DFT results

With PBEsol, we obtain for xifengite (Fe5Si3) (-1.2% biaxial strain in the (0001) plane) an out-of-plane strain normal to (0001) of 0.704 %.